## BaSrF4 in P4/nmm, 2 + 2 superlattice
PET-MAD-S 1.6 (machine-learned potential) results
volume: 18 Å³/atom

## LiSePS in Pm
vdW-DF2 results
formation energy: -0.7 eV/atom

## Ba2SrCa in F-43m
DFT-HSE06 results
formation energy: 0.0 eV/atom

## Zr5Pt3 in P-4m2
DFT-PBEsol results
remark: without LO-TO splitting
highest zone-center phonon: 276 cm-1

## BaHfAs2 in R-3m
DFT (LDA) results
formation energy: -1.1 eV/atom

## ScSbF6 in C2/m
SevenNet-0 (machine-learned potential) results
lowest optical phonon at the zone centre (negative if imaginary): -28.30 cm⁻¹

## MoRu2Co in P4/mmm, with the lattice vectors of TaRu2Co
MS2 results
magnetic moment: 0.1 μB/atom

## Cr5Cu in P2/m
HSE12 results
volume: 11 Å³/atom

## BaSrPdSi in R3m
DFT-PBEsol results
remark: without LO-TO splitting
highest zone-center phonon: 274 cm-1

## AlInSiS in Cc
DFT-r2SCAN results
formation energy: -0.4 eV/atom

## GeInSbSe in P3m1
HSE06+D3(BJ) results
formation energy: -0.2 eV/atom

## ScWN3 in Pmc21
HISS results
computed smallest direct gap: 3.429 eV